{"compound": "α-Bi2Mo3O12", "system": "strontium dopant on a bismuth site", "method": "r2SCAN, against HSE06's band edges", "E_C − E_D [eV]": 3.20, "acceptor CTL w.r.t. VBM [eV]": 0.48, "distance of the deepest charge transition level from the closer band edge [eV]": 0.48}
{"compound": "ZnIn4P4S", "space_group": "R3m", "system": "interstitial lithium", "method": "a hydrogen-like model (on r2SCAN's band mass)", "remark": "a hydrogen-like estimate", "E_C − E_D [eV]": 0.01, "distance of the deepest charge transition level from the closer band edge [eV]": 0.01}
{"compound": "Ag2CdSiSe3S", "space_group": "Cm", "system": "interstitial Cd", "method": "r2SCAN+rVV10, against HSE06's band edges", "E_C − E_D [eV]": 0.40, "distance of the deepest charge transition level from the closer band edge [eV]": 0.56}
{"compound": "Zn2SiO4", "space_group": "Pbca", "system": "Rh on Si's site", "method": "r2SCAN, against HSE06's band edges", "E_C − E_D [eV]": 2.36, "acceptor CTL w.r.t. VBM [eV]": 3.23, "distance of the deepest charge transition level from the closer band edge [eV]": 2.29}
{"compound": "Bi12GeO20", "space_group": "I23", "system": "interstitial potassium", "method": "a hydrogen-like model (on r2SCAN's band mass)", "remark": "a hydrogen-like estimate", "E_C − E_D [eV]": 0.01, "distance of the deepest charge transition level from the closer band edge [eV]": 0.01}
{"compound": "In2AlSb3", "space_group": "I-4m2", "system": "interstitial silver", "method": "a hydrogen-like model (on r2SCAN+rVV10's band mass)", "remark": "a hydrogen-like estimate", "E_C − E_D [eV]": 0.00, "distance of the deepest charge transition level from the closer band edge [eV]": 0.00}
{"compound": "Ba4In2Te2Se5", "space_group": "P4/mbm", "system": "copper dopant on an indium site", "method": "r2SCAN+rVV10, against HSE06's band edges", "E_C − E_D [eV]": 2.47, "acceptor CTL w.r.t. VBM [eV]": 0.69, "distance of the deepest charge transition level from the closer band edge [eV]": 1.23}
{"compound": "ordered CdSn0.5Si0.5As2", "space_group": "I-4", "system": "manganese dopant on a silicon site", "method": "r2SCAN+rVV10, against HSE06's band edges", "E_C − E_D [eV]": 0.75, "acceptor CTL w.r.t. VBM [eV]": 0.49, "distance of the deepest charge transition level from the closer band edge [eV]": 0.42, "defect-related photoluminescence (PL) peak energy [eV]": 0.42, "defect capture barrier E_b (classical) [eV]": 0.55}
{"compound": "Ca3SbBO3", "space_group": "P6_3/mmc", "system": "interstitial lithium", "method": "r2SCAN, against HSE06's band edges", "E_C − E_D [eV]": 0.34, "acceptor CTL w.r.t. VBM [eV]": 2.61, "distance of the deepest charge transition level from the closer band edge [eV]": 0.34}
{"compound": "Ba2Y2O5", "space_group": "C2/m", "system": "interstitial magnesium", "method": "r2SCAN, against HSE06's band edges", "E_C − E_D [eV]": 0.05}
{"compound": "Cd4Te2SeS", "space_group": "I-42m", "system": "interstitial Be", "method": "a hydrogen-like model (on r2SCAN+rVV10's band mass)", "remark": "a hydrogen-like estimate", "E_C − E_D [eV]": 0.01, "distance of the deepest charge transition level from the closer band edge [eV]": 0.06}
{"compound": "rhombohedral LaAlO3", "system": "interstitial palladium", "method": "r2SCAN, against HSE06's band edges", "E_C − E_D [eV]": 1.78, "distance of the deepest charge transition level from the closer band edge [eV]": 2.51}
{"compound": "PbSnTe2", "space_group": "P4/mmm", "system": "interstitial Au", "method": "a hydrogen-like model (on r2SCAN+rVV10's band mass)", "remark": "a hydrogen-like estimate", "E_C − E_D [eV]": 0.00, "distance of the deepest charge transition level from the closer band edge [eV]": 0.00}
{"compound": "BeGeN2", "space_group": "Pna21", "system": "interstitial Zn", "method": "r2SCAN, against HSE06's band edges", "E_C − E_D [eV]": 1.86, "acceptor CTL w.r.t. VBM [eV]": 3.98, "distance of the deepest charge transition level from the closer band edge [eV]": 1.86}
{"compound": "perovskite YGaO3", "space_group": "Pnma", "system": "interstitial F", "method": "r2SCAN, against HSE06's band edges", "E_C − E_D [eV]": 3.28, "acceptor CTL w.r.t. VBM [eV]": 2.53, "distance of the deepest charge transition level from the closer band edge [eV]": 2.53}
{"compound": "Ir3Si5", "space_group": "P21/c", "system": "interstitial Br", "method": "a hydrogen-like model (on r2SCAN's band mass)", "remark": "a hydrogen-like estimate", "E_C − E_D [eV]": 0.03}